Pb₃SnO₆ (lead tin oxide) in R3̄, rhombohedral, uniaxially strained by +1% along [112̄0]; GGA-PBEsol; cell volume per atom 14.5 Å^3/atom
Bi₃SbSeTe₅ in Cm, monoclinic; rVV10; cell volume per atom 34.7 Å^3/atom
Si₃Ge in C2/m, monoclinic; LDA; cell volume per atom 20.0 Å^3/atom
Hf₄SiC₂P in P6̄m2, hexagonal; r²SCAN; resistivity ρ at 300 K 36.6 micro-ohm cm
Si₅GeP₈ in R3̄m, rhombohedral; GGA-PBEsol; compression modulus 106 GPa
InGa₃NAs₃ in Pm, monoclinic, under biaxial strain of +2% in the (010) plane; GGA-PBEsol; cell volume per atom 21.0 Å^3/atom
intermetallic BaIr in R3̄m, rhombohedral, under 8 GPa; vdW-DF; cell volume per atom 26.5 Å^3/atom
intermetallic TiV₄W in F4̄3m, cubic, under biaxial strain of +1% in the (001) plane; r²SCAN; N(E) within ~0.2 eV of EF 1.561 states/eV per atom; strain energy Es 1.609 meV/atom; average of the two in-plane principal stresses (tension taken as positive) 1.934 GPa
Ge₆S₅Se in C2/m, monoclinic; r²SCAN; lowest zone-centre optic mode frequency (negative when imaginary) -135.6 cm-1
intermetallic NbAuAl in P6₃/mmc, hexagonal; LDA; N(E) within ~0.2 eV of EF 0.694 states/eV per atom
Ti2CoAl3 in R-3m, on the lattice of Ti2AgAl3; HSE; N(E) within ~0.2 eV of EF 0.578 states/eV per atom
chalcopyrite silver aluminum selenide in I4̄2d, tetragonal; PET-OMAD-S (machine-learned potential); heat of formation -0.57 eV atom⁻¹